Q: What does DFT-PBEsol give for GdAsO4 in I41/amd?
A: The min. optical phonon freq. at Γ (imag. as negative) is 82.54 cm-1.